Q: What does DFT-HSE06 give for H interstitial in low-density amorphous InGaZnO4 (5.53 g/cm³) (remark: a learned potential made the glass; not checked against measurements; only 11 of 32 sites gave a value; in r2SCAN it would probably ionise first at some sites; a larger cell would probably lower r2SCAN's barrier at some sites)?
A: The standard deviation among sites of the lowest single-hop barrier for hydrogen hopping from a metal to a hydroxyl, charge state -1 is 0.33 eV.